| formula | symmetry | system | functional | remark | result |
|---|---|---|---|---|---|
| SrPbSn2O6 | I-42m | +3% biaxial strain in the (100) plane | r2SCAN | - | hole conductivity effective mass (directional harmonic mean) 1.230 mₑ; optical transition energy (median) 7.259 eV; mean in-plane stress σ∥ (positive = tensile) 8.021 GPa |
| ScAgSe₂ | #166 | - | TASK | - | hole conductivity effective mass (directional harmonic mean) 0.320 mₑ |
| C4H8N3O4As | P1 | - | PBEsol+D3(BJ) | doubtful | hole conductivity effective mass (directional harmonic mean) 5.105 mₑ |
| silver tetracyanoborate | #215 | under an applied pressure of 3 GPa | vdW-DF-cx | doubtful | hole conductivity effective mass (directional harmonic mean) 3.229 mₑ |
| Ca₃YNP₂ | #71 | +1.5% [001] uniaxial strain, lateral dimensions fixed | r2SCAN | - | hole conductivity effective mass (directional harmonic mean) 0.311 mₑ; elastic strain energy 2.055 meV atom⁻¹; axial stress under uniaxial loading (tensile positive) 2.075 GPa |
| Li2CaPbCl6 | R3 | - | PBEsol | doubtful | hole conductivity effective mass (directional harmonic mean) 2.415 mₑ |
| Cs₂BaZn₂Se₄ | #12 | - | PBEsol+U | doubtful | hole conductivity effective mass (directional harmonic mean) 0.918 mₑ |
| Na₂MnTeO₆ | #146 | magnetic ordering: ferromagnetic | r2SCAN | - | hole conductivity effective mass (directional harmonic mean) 4.988 mₑ; largest atomic spin magnetic moment 2.829 Bohr magnetons |
| Bi2SbGaS6 | R3m | at 3 GPa | r²SCAN+D4 | - | hole conductivity effective mass (directional harmonic mean) 0.406 mₑ |
| C₄Cl₃CoO₄Si | #146 | under an applied pressure of 3 GPa | r²SCAN+D3(BJ) | doubtful | hole conductivity effective mass (directional harmonic mean) 6.519 mₑ |
| ScZrTaO₆ | #102 | +0.75% [001]/[110] shear strain | mBEEF | - | hole conductivity effective mass (directional harmonic mean) 2.145 mₑ |
| lead zirconate | #11 | +1.2% [010] uniaxial strain | PBEsol | doubtful | hole conductivity effective mass (directional harmonic mean) 1.088 mₑ |